Simulation summary

Oᵢ⁰ in trigonal Hf₂Zr₂TaS₁₀ (space group P-3m1) (simulation box of 45 atoms) was studied in HSE06+D3(BJ), where its density of states N(E) averaged over approximately E_F ± 0.4 eV equals 0.169 states/eV per atom. A two-dimensional structure of monoclinic CaOCl (space group C2/m) (3L) was studied in HSE06+D3, where its cleavage energy equals 0.2 J/m². A neutral Cd vacancy in CdOsF6 (space group R-3) (32-atom cell) was studied in DFT (PBEsol), where its density of states N(E) averaged over approximately E_F ± 0.4 eV equals 0.292 states/eV per atom, its DOS spin polarization near E_F equals -93.96 % and its total magnetization of the cell equals 10 Bohr magnetons. A (100) slab of monoclinic Au₅Cu₂ (space group C2/c) (d_slab = 12.6 Å) was studied in DFT (PBEsol), where its surface energy σ equals 1.4 J/m². Within r²SCAN+rVV10, a sheet of HfTaS2Se2 (space group Cm) (2 layers) is found to have a density of states N(E) averaged over approximately E_F ± 0.2 eV of 0.370 states/eV per atom. Within r2SCAN meta-GGA, a (010) slab of monoclinic Sc₄N₂Se₃ (space group C2/m) (d_slab = 3.7 Å) is found to have an IP of 6.3 eV. Within HSE06 hybrid DFT, monoclinic YScTa₂Ir₄Sb₂P₂ (space group Pm) is found to have an average distance between Sb and its 4 nearest neighbours of 2.715 angstrom and an average distance between P and its 4 nearest neighbours of 2.607 angstrom. The (010) surface of TaW2Mo4 (space group Cm) (7.9 Å film) was studied in HSE12s, where its calculated band gap equals 0.0 eV.